DFT results

An O atom (bonded to 2 In and 2 Ga; 3.38 Å from the defect) at an O vacancy (charge 0; the missing O was bonded to 1 In and 3 Ga; nearest metals In at 1.8 Å, Ga at 1.9 Å, Ga at 2.3 Å, Ga at 2.3 Å and Ga at 3.2 Å) in amorphous In-Ga oxide (In:Ga = 1:2) was studied in LAK on r2SCAN geometries (remark: such values missed their lab check; a learned potential made the glass), where its C_Q (e²qQ/h) of ¹⁷O equals 3.63 MHz.
the homogeneous gas-phase protolytic reaction between ScCl3 and H2O2 producing Sc(OOH)Cl2 and HCl was studied in PBE0-D3(BJ)//ωB97X-D3(BJ) (remark: the same calculation in ωB97M-V missed its lab check on transition metals' reaction enthalpies), where its Δ_rH(298 K) equals -11.6 kJ/mol.
Within r2SCAN ΔSCF, a nearest-neighbor H_i–v_Ca pair in CaF2 [Fm-3m, No. 225] (charge -1, atom: F with 3 Ca at 2.25 Å, 2.6 Å from the defect) (remark: such values missed their lab check, which had only other elements) is found to have a F 1s core-electron binding energy shift (ΔCEBE) relative to the pristine lattice of -1.26 eV, a F 1s initial-state CLS vs. defect-free bulk of -1.29 eV and a final-state contribution to the F 1s core-level shift relative to the perfect crystal of 0.03 eV.
the reaction RuO(EtCp)* → Ru(EtCp)* + O* on Ru(0001) was studied in optB88-vdW//rev-vdW-DF2 (remark: the same calculation in rev-vdW-DF2 missed its lab check), where its intrinsic activation energy of the surface step, from the adsorbed reactant equals 0.17 eV.
one bismuth atom on an unsupported 1T-phase TiS2 monolayer with one sulfur vacancy on the upper side (where it lands from below) was studied in r2SCAN+rVV10 (remark: this method missed its lab check), where its height above the mid-plane of the sheet equals -3.13 Å.
Within transition-state theory on rev-vdW-DF2//r2SCAN+rVV10, the reaction Hf(NMe2)4 → HfC8H24N4(H)* (in which the surface's O-H bond parts, with what it took from the surface in brackets; Hf(NMe2)4 = tetrakis(dimethylamido)hafnium) at a full inhibitor layer of ethanethiol (bound by EtSH + OH* → C2H5S* + H2O; 3.3 per nm²), less one molecule per cell, on amorphous HfO2 surface with an OH density of 6.7 nm⁻² (1.19 nm² cell, gas at 10 Pa) (remark: not checked against measurements; one patch of a glass that a learned potential made; the product can fall back, so it assumes a further step that takes 1 s; with estimated vibrations) is found to have a log10 of the net turnover frequency in s⁻¹ at 150 °C, neglecting competing reactions of -2.0, a log10 of the net turnover frequency in s⁻¹ at 250 °C, neglecting competing reactions of -5.6 and a log10 of the net turnover frequency in s⁻¹ at 350 °C, neglecting competing reactions of -8.1.
the first transition state in the aqueous cleavage of the Si-O bond of Si-OH at a corner of the cage Si4O6, whose other corners bear H (a cluster model of SiO2) by F⁻ (3 further explicit waters, etchant at 1 mol/L, associative path; at this point: Si-F forms) was studied in ωB97M-V/SMD//B3LYP-D4, where its Si(central)–O(leaving) Wiberg index equals 0.82, its q_IAO(central Si) equals 1.91 e, its intrinsic atomic orbital (IAO) charge of the departing oxygen equals -0.89 e and its Wiberg bond order of the Si–F bond being formed equals 0.14.
A Zn atom (neighbours O at 1.89, 1.91, 1.93 and 2.08 Å; nearest metal Ga at 2.78 Å; 4.06 Å from the defect) at an O vacancy (charge +1; the missing O was bonded to 2 In and 1 Ga; nearest metals Ga at 1.8 Å, In at 2.0 Å, In at 2.5 Å, Ga at 3.5 Å and In at 3.5 Å) in amorphous InGaZnO4 (cooled at 270 K/ps) was studied in HSE06 on r2SCAN geometries (remark: a learned potential made the glass; this form is never the stable one in HSE06), where its local s spin magnetization inside the PAW sphere equals 0.002 electrons, its p spin population ρ_p inside the atom's PAW sphere equals 0.003 electrons and its d spin density integrated over the atom's PAW sphere equals 0.001 electrons.
Within rev-vdW-DF2//r2SCAN+rVV10, tetrakis(dimethylamido)hafnium adsorbed on a full inhibitor layer of acetylacetone (enol) (bound by Hacac → C5H7O2* + ½ H2; 2.7 per nm²), less one molecule per cell, on bare W(110) (1.48 nm² cell) (remark: not checked against measurements) is found to have a molecular adsorption energy, E(surface + molecule) − E(surface) − E(molecule) of -0.73 eV.
Within PBE0-D3(BJ), gaseous [Ge(NEt2)2]2 is found to have a dipole moment of 1.14 D, an ε_HOMO of -5.35 eV, a theoretical E_gap (HOMO-LUMO) of 5.07 eV, a zero-point vibrational energy of 1468.1 kJ/mol, a S⦵(298 K) of 800 J/(mol K) and a harmonic wavenumber of the strongest infrared band of 3121 1/cm.
the gas-phase reaction WO2F → WOF + O was studied in optB88-vdW//PBE0-D3(BJ) (remark: not checked against measurements), where its Δ_rH(298 K) equals 735.2 kJ/mol.
Within HSE06-D3(BJ)//r2SCAN+rVV10, the etch step (*Ge)2(*SiCl)GeCl + HCl(g) → (*Ge)(*SiCl)GeCl2 + *GeH (HCl breaking the Ge-Ge back bond) on Si0.5Ge0.5(100)-(2×1), with one Cl on each dimer atom (at the Ge that starts bonded to Cl at 2.16, Ge at 2.44, Ge at 2.45 and Si at 2.47 Å, whose 2.45 Å bond breaks, 1.22 nm² cell) (remark: not checked against measurements; one random arrangement of the alloy) is found to have an energy change on adsorption of the intact reactant (negative if bound) of -0.17 eV and a reaction energy from separated reactants to product of 0.41 eV.
phosphorus-substituted Al0.75Sc0.25N in the wurtzite structure at an anion-site concentration of 2.08% (stress-free, one quasi-random Al36Sc12PN47 cell) was studied in r2SCAN+rVV10, where its volume per cation equals 22.74 Å³, its lattice parameter ratio c/a equals 1.545 and its average internal structural parameter u equals 0.3927.
A C atom (in a molecule with no bond to the surface; bonded to H and 2 N) of intact adsorbed imidazole on a-SiO2 (4.1 Si-CH3/nm²) (coverage 0.69 per nm²) was studied in r2SCAN on r2SCAN+rVV10 geometries (remark: one small patch, and a learned potential made the glass), where its ground-state Bader charge of C equals 1.10 e, its final-state Bader charge of C, including the core-hole charge equals -0.22 e and its number of electrons gained by the adsorbate on core-hole formation from Bader analysis, which overestimates the charge transfer equals 0.08.
Within r2SCAN+rVV10, the reaction Si-O + CH3OH → Si-OCH3 + H-O of one molecule with one Si-O bond in organosilicate glass (SiCOH) with two methyl groups to three Si (modelled as Si27C18O45H54) (at one 1.62 Å bond picked as typical, with the attacked Si bonded to 4 O, and the leaving O to 2 Si at an angle of 139° to the bond, in the product) (remark: the glass is a bond-switching model) is found to have a Bader charge on the attacked Si atom of 3.26 e, a q_Bader(leaving O) of -1.50 e, a Bader charge on the O atom of the molecule of -1.40 e and a Bader charge q(H) of the transferred atom of 0.67 e.
(CH3)2NNH2* → CH3N(CH3)NH* + H* on Hf/N-terminated HfN(100) was studied in RPBE//rev-vdW-DF2 (remark: the program warned about an electronic state; the barrier may be too low, as DFT didn't follow the whole path), where its intrinsic activation energy of the surface step, from the adsorbed reactant equals 0.66 eV and its transition-state level on the energy profile, with the gas-phase reactant as zero equals 0.37 eV.
Within DFT-r2SCAN, an In atom (neighbours O at 2.05, 2.19, 2.20, 2.20, 2.29 and 2.31 Å; nearest metal Zn at 2.96 Å; 3.79 Å from the defect) at an O vacancy (charge +1; the missing O was bonded to 2 Ga and 2 Zn; nearest metals Zn at 1.6 Å, Ga at 1.8 Å, Ga at 2.3 Å, Zn at 2.4 Å and Ga at 3.4 Å) in amorphous In-Ga-Zn-O (In:Ga:Zn = 1:3:2) (remark: a learned potential made the glass; this form is never the stable one in HSE06) is found to have a local s spin magnetization inside the PAW sphere of 0.002 electrons, a p spin population ρ_p inside the atom's PAW sphere of 0.000 electrons and a d spin density integrated over the atom's PAW sphere of 0.001 electrons.
Within DFT-r2SCAN, an O atom (bonded to 4 Zn; 3.13 Å from the defect) at interstitial H (charge -1; as a hydroxyl; nearest metals Zn at 2.2 Å, Zn at 2.4 Å, Zn at 2.4 Å, In at 2.6 Å and Zn at 2.7 Å) in amorphous ternary oxide containing indium and zinc in a mole ratio of 1 to 3 (remark: such values missed their lab check; a learned potential made the glass; it may ionize in a larger cell; metals trap two of the electrons, and in HSE06 such forms are almost never as stable as charge +1; includes a lasting rearrangement of the glass) is found to have a C_Q (e²qQ/h) of ¹⁷O of -2.49 MHz and a η_Q of 0.24.
an isolated neutral Se–Sn atom pair (lowest electronic state found, head-on collision, by centre-of-mass energy) was studied in scalar-relativistic CCSD(T) (remark: not checked against measurements), where its distance of closest approach r_0 at E = 1 eV equals 1.813 Å, its distance of closest approach r_0 at E = 3 eV equals 1.753 Å, its distance of closest approach r_0 at E = 10 eV equals 1.617 Å, its distance of closest approach r_0 at E = 30 eV equals 1.414 Å, its distance of closest approach r_0 at E = 100 eV equals 1.144 Å and its distance of closest approach r_0 at E = 300 eV equals 0.908 Å.
Within ωB97M-V/C-PCM//B3LYP-D4 with no outer waters, the aqueous equilibrium [In(H2O)6]³⁺ + F⁻ ⇌ [InF(H2O)5]²⁺ + H2O (remark: the same calculation in ωB97M-V/SMD missed its lab check) is found to have a decadic logarithm of the complexation constant at 25 °C of 26.7.
Within harmonic transition-state theory on optB88-vdW//rev-vdW-DF2, the elementary step Mo(NH3)(OH)* → MoO(NH3)* + H* on β-Mo2N(001) (Mo/N termination) (remark: the same calculation in rev-vdW-DF2 missed its lab check on barriers) is found to have a log₁₀ of the forward rate constant k_f (s⁻¹) at 200 °C of 3.7, a log₁₀ of the forward rate constant k_f (s⁻¹) at 300 °C of 5.3, a log₁₀ of the forward rate constant k_f (s⁻¹) at 400 °C of 6.5 and a log10 of the reverse reaction rate per site in s⁻¹ at unit coverages and 300 °C of -1.9.
Within rev-vdW-DF2, Al_Si in ScSi(010) (Sc-terminated, site depth 0.4 Å) (axes c < a < b) (remark: this method missed its lab check on pure metals; run without spin, though it may be magnetic; reference state: run without spin, though it may be magnetic) is found to have a ΔE_seg (this site minus the equivalent site at 5.4 Å depth) of -0.26 eV.
fluorinated α-Al2O3(0001), with 15.3 bridging F per nm², after adsorbing 4.4 HF per nm² (1.37 nm² cell) was studied in r2SCAN+rVV10 (remark: a rebuilt layer, which a real surface needn't reach), where its mean net atomic charge (Bader) before modification, surface Al that gains 1 added F neighbours equals 2.60 e, its ⟨q_Bader⟩ after modification, surface Al coordinated by 1 added F equals 2.61 e, its mean bond length before surface modification of the Al–F and Al–O backbonds that stay unbroken (surface Al that binds 1 of the added F atoms) equals 1.900 Å and its post-modification mean length of intact back-bonds to F and O at surface Al sites with 1 added F equals 1.874 Å.
A Si atom (bonded to 3 O at 1.59 to 1.74 Å and 1 Si at 2.36 Å; 1.4 Å from the defect's centre; 2.9 Å into the amorphous SiO2 from the electrode's outer plane) at an O vacancy (3.8 Å into the amorphous SiO2 from the electrode's outer plane) in a stack of amorphous SiO2 capacitor with TiN(001) electrodes and 1.7 excess O atoms per nm² was studied in PBEsol ΔSCF on r2SCAN geometries (remark: atoms' shifts narrowly missed their lab check; one small model of the interface; the shift's zero is unsure by a few tenths of an eV; the frozen core made Si's shifts 12% too large in test molecules), where its Si 2p XPS peak shift toward higher binding energy relative to the mean line of defect-free a-SiO2 at 3–5.5 Å from the metal equals -1.18 eV, its Si 2p core-level shift in the initial-state approximation, referenced to the average over sites 3–5.5 Å from the metal in defect-free a-SiO2 equals -0.46 eV and its final-state (screening) contribution to the Si 2p binding-energy shift with respect to the mean peak position 3–5.5 Å from the metal in amorphous SiO2 without the defect equals -0.72 eV.
CNCNC* dissociation into CNC* and CN* on Ni(111) was studied in optB88-vdW//rev-vdW-DF2 (remark: not checked against measurements), where its Δ_rE for separately adsorbed species equals -0.12 eV.
Within B2GP-PLYP-D3(BJ)//ωB97X-D3(BJ), the CHCl + O⁺ + 2e⁻ channel in the electron ionization of gas-phase HCOCl (remark: not checked against measurements; a ground state's spin is unsure) is found to have a 0 K thermochemical limit for the reaction of 21.40 eV.
magnesium replacing hafnium paired with a vacancy of oxygen at the 180-degree domain wall on (010) in polar orthorhombic (Pca21) Hf0.5Zr0.5O2 (with the tetragonal pattern reversed and the polar layers in register, which is locally Pbca, cations ordered in planes that alternate along c, charge 0, defect at (0, 0, 0) and (0.25, -0.25, 0.25) of the non-polar parent's cell, 3-fold O site, one defect per 53 Å² of wall) was studied in LDA on r2SCAN+rVV10 geometries (remark: not checked against measurements), where its E_bind (defect–wall, positive when attractive) equals 0.032 eV and its magnitude of ΔE between the domains on either side of the wall equals 0.001 eV.
Within ωB97M-V/C-PCM//B3LYP-D4, the aqueous reaction of water with the SiO2 model cluster SiF3-OSiH3 that breaks the Si–O bond (3 further explicit waters, in pure water, an alternative to the lowest path found, associative path) (remark: this method missed its lab check) is found to have a ΔG‡ at 25 °C (maximum rise in G from the reactants or any prior minimum) of 35.0 kJ/mol.
Within DFT-HSE06, Zn_In in bixbyite In2O3 [Ia-3, No. 206] (charge +1, spin 1, on the In site with 6 O at a mean 2.19 Å, about C2 symmetry, nucleus: In with 6 O at 2.13 to 2.29 Å, 4.79 Å from the atom with the most spin, mean of 2 alike) (remark: a lower, rearranged state exists) is found to have a Voronoi atomic spin population ρ of 0.000 electrons, an integrated s spin density inside the atomic PAW sphere of -0.002 electrons and a d-projected spin magnetization within the atom's PAW sphere of 0.002 electrons.
Within DFT-PBEsol, wurtzite-type Al0.75Sc0.25N with gallium substituted on 25% of the cation sites (stress-free, one quasi-random Al24Sc12Ga12N48 cell) is found to have an a-axis lattice parameter of 3.236 Å and a lattice constant c of 5.076 Å.
Within r2SCAN+rVV10, one CH4 molecule in amorphous organosilica (SiCOH) with a quarter of its siloxane linkages replaced by Si-CH2-Si (represented by Si32C16O48H32) (at one cell's bottleneck, in a ring of 8 Si, 2 C and 6 O atoms, centred 1.49 Å from the nearest atom of the undisturbed glass, closest contact H to H 2.07 Å, at the transition state) (remark: the glass is a bond-switching model) is found to have a harmonic vibrational frequency of the guest's highest mode with the glass atoms frozen of 3270 1/cm, an ω_harm of the guest (2nd highest mode, fixed host) of 3210 1/cm, a 3rd highest guest harmonic frequency in the frozen-host approximation of 3180 1/cm, a 4th highest harmonic frequency of the guest (host atoms fixed) of 3070 1/cm, a 5th highest harmonic frequency of the guest (host atoms fixed) of 1570 1/cm and a 6th highest harmonic frequency of the guest (host atoms fixed) of 1550 1/cm.
Within DFT-PBEsol, migration of the In interstitial in Ge (path: the lowest for long-range travel, charge +1) is found to have a barrier height for migration of 1.17 eV.